{"compound": "one Pt atom on free-standing graphene with a Stone-Wales defect", "method": "rev-vdW-DF2 on r2SCAN+rVV10 geometries", "remark": "the same calculation in r2SCAN+rVV10 missed its lab check", "binding energy at the global-minimum site with respect to the free atom, positive if bound [eV]": 2.51, "saddle-point energy for permeation relative to the free atom [eV]": 1.59, "energy at the global minimum site vs. adatom on the pristine sheet [eV]": -0.66, "saddle-point energy for permeation through the sheet, relative to an adatom on the pristine sheet [eV]": 3.45}
{"compound": "AlF₂* → AlF* + F* on Mo(111)", "method": "harmonic transition-state theory on r2SCAN+rVV10//rev-vdW-DF2", "remark": "the same calculation in rev-vdW-DF2 missed its lab check on barriers", "log10 of the forward rate constant in s⁻¹ at 200 °C": 4.8, "log10 of the forward rate constant in s⁻¹ at 300 °C": 6.4, "log10 of the forward rate constant in s⁻¹ at 400 °C": 7.5, "log₁₀(k_−1/s⁻¹), reverse step, per site with θ = 1 for each reacting adsorbate, T = 300 °C": 10.1}
{"compound": "clean NiSi(010) (Pnma setting, b the shortest axis)", "system": "surface Si atom (bonded to 4 Ni and Si, and to F of the adsorbate; 0.1 Å above the adsorbate-free surface's top heavy atom) beside adsorbed atomic F, surface coverage 0.89 nm⁻²", "method": "r2SCAN ΔSCF on r2SCAN+rVV10 geometries", "remark": "its lab check passed, but had no case like this; the thin slab distorts; the surface is metastable, as it has a lower form", "Si 2p3/2 binding energy (referenced to the Fermi level, calibrated to one measured line) [eV]": 100.06, "Si 2p3/2 relative binding energy (substrate line set to zero) [eV]": 0.50, "Si 2p3/2 initial-state shift vs. the substrate line [eV]": 0.21, "final-state contribution to the Si 2p3/2 core-level shift relative to the substrate peak [eV]": 0.29}
{"compound": "ordered Hf₀.₅Zr₀.₅O₂", "space_group": "Pc, no. 7", "system": "Si substitutional on Hf next to interstitial H, ordered phase of the alloy, minimum-energy defect configuration at each q", "method": "HSE06", "remark": "not checked against measurements", "lowest principal value of the force dipole tensor at defect charge q = +1, Fermi level at the top of the valence band (positive when it dilates the crystal) [eV]": -12.7, "intermediate principal value of the force dipole tensor (elastic dipole, positive for dilation of the crystal) in the +1 charge state, E_F at the valence band top [eV]": -3.7, "largest principal value of the elastic dipole tensor in charge state +1 with the Fermi level at the VBM (positive for lattice expansion) [eV]": 10.0}
{"compound": "the reaction AlHI* → AlI* + H* on Al-terminated Al3Ti(110)", "method": "optB88-vdW//rev-vdW-DF2", "remark": "the same calculation in rev-vdW-DF2 missed its lab check", "activation energy from the adsorbed reactant [eV]": 0.38}
{"compound": "cuprite red copper oxide", "system": "interstitial W", "method": "DD-RSH-CAM", "remark": "this charge state isn't settled", "d_NN(W–O) at q = +3 [Å]": 1.85, "d_NN(W–O) at q = +1 [Å]": 1.83, "d_NN(W–O) at q = 0 [Å]": 1.79}
{"compound": "amorphous In-Ga-Zn oxide (In:Ga:Zn = 2:1:3)", "system": "In atom (neighbours O at 2.05, 2.13, 2.20 and 2.20 Å; nearest metal Zn at 3.18 Å; 3.45 Å from the defect) with the most spin in its sphere at an O vacancy holding one H (charge 0; as H on metal; the missing O was bonded to 2 In and 1 Zn; nearest metals Zn at 1.8 Å, In at 2.1 Å, In at 2.3 Å, In at 3.4 Å and Zn at 3.4 Å)", "method": "r2SCAN", "remark": "not checked against measurements; a learned potential made the glass; it may ionize in a larger cell; this method's Ga and In couplings were 30 to 70% too small in two measured radicals; the isotropic part lacks core polarization; this form is never the stable one in HSE06", "¹¹⁵In hyperfine tensor average (A_xx + A_yy + A_zz)/3 [MHz]": 1632, "principal ¹¹⁵In hyperfine coupling constant of least magnitude [MHz]": 1575, "middle eigenvalue of the In-115 hyperfine matrix (ordered by magnitude) [MHz]": 1579, "principal ¹¹⁵In hyperfine coupling constant of greatest magnitude [MHz]": 1741}
{"compound": "clean anatase TiO₂(101) surface", "system": "etch step CH2F2(g) → CH2F (on 1 O and 1 Ti) + F (on 1 Ti) (CH2F2 breaking its C-F bond), 1.16 nm² surface cell", "method": "r2SCAN+rVV10", "remark": "charges from the smooth valence density", "partial charge (Bader) on the reacting titanium at the transition state [e]": 2.36, "partial charge (Bader) on the reacting oxygen at the transition state [e]": -1.07, "partial charge (Bader) on the reacting carbon at the transition state [e]": 0.83, "partial charge (Bader) on the reacting fluorine at the transition state [e]": -0.66}
{"compound": "free pair of neutral boron and platinum atoms", "system": "lowest-energy electronic solution found, vs. two non-interacting atoms", "method": "scalar-relativistic r2SCAN", "remark": "not checked against measurements", "interaction energy at a separation of 0.2 Å [eV]": 6190.5, "interaction energy at a separation of 0.25 Å [eV]": 3799.2, "interaction energy at a separation of 0.3 Å [eV]": 2491.7, "interaction energy at a separation of 0.35 Å [eV]": 1689.7, "interaction energy at a separation of 0.4 Å [eV]": 1174.7, "interaction energy at a separation of 0.45 Å [eV]": 838.1}
{"compound": "Ru/1H-NbS₂ monolayer with one upper-face S monovacancy (one Ru atom, no substrate)", "method": "RPBE on rev-vdW-DF2 geometries", "remark": "the same calculation in r2SCAN+rVV10 missed its lab check", "binding energy at the global-minimum site with respect to the free atom, positive if bound [eV]": 4.58, "saddle-point energy for permeation relative to the free atom [eV]": -2.72, "energy at the global minimum site vs. adatom on the pristine sheet [eV]": -0.29, "saddle-point energy for permeation through the sheet, relative to an adatom on the pristine sheet [eV]": 1.57}
{"compound": "a-InGaZnO (In:Ga:Zn = 1:1:2)", "system": "Ga atom (neighbours O at 1.83, 1.88 and 1.89 Å; H at 1.55 Å; nearest metal In at 2.89 Å; 1.55 Å from the defect) at an O vacancy holding one H (charge -1; as H on metal; the missing O was bonded to 2 Ga and 1 Zn; nearest metals Ga at 1.6 Å, Zn at 2.0 Å, In at 3.0 Å, Zn at 3.2 Å and Zn at 3.4 Å)", "method": "r2SCAN", "remark": "not checked against measurements; a learned potential made the glass; it may ionize in a larger cell; metals trap two of the electrons, and in HSE06 such forms are almost never as stable as charge +1; includes a lasting rearrangement of the glass; without the cell's charged background, about 0.2 eV higher per unit of positive charge; with the core hole its sign may differ", "initial-state contribution to the Ga 1s binding energy shift from the average over Ga atoms in the defect-free film [eV]": -0.04, "Ga 1s BE shift (initial state only, same atom, defective minus pristine) [eV]": 0.25}
{"compound": "amorphous HfO₂ surface bearing 6.7 OH groups per nm²", "system": "reaction O-H* + InMe3 → O-InMe2* + CH4 (InMe3 = trimethylindium), lateral cell area 1.19 nm², under 10 Pa of gas", "method": "transition-state theory on r2SCAN+rVV10", "remark": "this method missed its lab check on sticking probabilities; one patch of a glass that a learned potential made", "log10(net TOF / s⁻¹) at 150 °C, without competing reactions": 4.3, "log10(net TOF / s⁻¹) at 250 °C, without competing reactions": 4.3, "log10(net TOF / s⁻¹) at 350 °C, without competing reactions": 4.2, "log10(net TOF / s⁻¹) at 450 °C, without competing reactions": 3.9}
{"compound": "the reaction SiF3N(CH3)2* → N(CH3)2* + SiF3* on Si-terminated NbSi2(10-12)", "method": "optB88-vdW//rev-vdW-DF2", "remark": "not checked against measurements", "energy change of the surface reaction, each species adsorbed on its own [eV]": -0.64}
{"compound": "clean (0001) facet of Ru", "system": "reaction Ru(C6H6)(chd) → C12H13Ru* + H* (by C-H scission; Ru(C6H6)(chd) = (benzene)(1,3-cyclohexadiene)ruthenium) at a full inhibitor layer of aniline (bound by aniline → C6H6N* + ½ H2; 1.9 per nm²), less one molecule per cell,, lateral cell area 1.57 nm², under 10 Pa of gas", "method": "transition-state theory on optB88-vdW//r2SCAN+rVV10", "remark": "not checked against measurements; an unconfirmed saddle; assumes that the H is carried off; with estimated vibrations", "log10(net TOF / s⁻¹) at 150 °C, without competing reactions": 4.2, "log10(net TOF / s⁻¹) at 250 °C, without competing reactions": 4.2, "log10(net TOF / s⁻¹) at 350 °C, without competing reactions": 4.1}
{"compound": "AlN(0001), with NH2 on three in four of the top Al atoms and NH3 on the rest, carrying the product of N-H* + Mo(NtBu)2(NMe2)2 → N-Mo(NtBu)2(NMe2)* + HNMe2", "system": "reaction Mo(NtBu)2(NMe2)* + H2 → MoH(NtBu)(NHtBu)(NMe2)*, 1.00 nm² cell, gas at 10 Pa", "method": "transition-state theory on ωB97M-V//r2SCAN+rVV10", "remark": "not checked against measurements; the polar slab has an unscreened field; the precursor's own reaction is doubtful; with estimated vibrations", "base-10 logarithm of the unimolecular rate constant from the adsorbed state in s⁻¹ at 250 °C": -11.1}
{"compound": "the gas-phase dissociation Ni(PF3)2⁺ → Ni(PF3)⁺ + PF3", "method": "ωB97M-V//ωB97X-D3(BJ)", "remark": "not checked against measurements; the double hybrid and the other functionals disagree", "dissociation energy D_0 [eV]": 1.37}